DFT results

[r2SCAN+rVV10] RbLa₃In₂Te₃ (space group P3m1): cell volume per atom = 35.3 Å3/atom
[r2SCAN+rVV10] Na₂SrTeI₂ (space group I4/mmm): net spin moment = 0.00 μ_B/atom
[HSE] Ca3Cu2ZnAs3 (space group P-62m): E_form = -0.83 eV atom⁻¹
[r2SCAN+rVV10] SiBCP (space group Pmn2₁): crystal density = 3.08 g cm⁻³, cohesive energy (E_coh) = 5.93 eV atom⁻¹
[r²SCAN] PrIr₄Hg₂B₂ (space group P3̄1m): cell volume per atom = 16.6 Å3/atom
[r²SCAN] Hf5In3N3 (space group R3m): E_form = -1.15 eV atom⁻¹
[HSE] MnGeO₄ (space group Cmmm): calculated minimum direct band gap = 3.00 eV, calculated electronic band gap Eg with SOC included = 2.53 eV
[r²SCAN] Zr₁₀Ni₄Pt₆In₆Sb₃Te (space group P1), neutral indium-site vacancy (V_In): total magnetic moment change ΔM upon vacancy formation = 0.81 μB
[r²SCAN] Cu₅Sn₂ (space group R3̄m): cell volume per atom = 15.4 Å3/atom
[DFT-LDA] K₄Sc₁₄Se₂₁ (space group C2/m): cell volume per atom = 23.9 Å3/atom
[the study of a defect (r2SCAN, along one configuration coordinate)] Li5CuS3 (space group Imm2), Ni on Cu's site: room-temperature spectral width of the acceptor emission = 0.38 eV, total Huang-Rhys (HR) factor of the defect centre = 7.7
[r2SCAN+rVV10] ordered MgZr₀.₅Ti₀.₅N₂ (space group P2/m): K0 = 205 GPa